Simulation summary

| Compound | Symmetry | System | Method | Remark | Formation energy [eV] |
|---|---|---|---|---|---|
| Na4Mg4Sb3P | Cm | neutral antimony antisite on the phosphorus site (Sb_P), 48-atom supercell, elemental reference states | revPBE | doubtful: it includes the strain energy of another functional's geometry | 0.28 |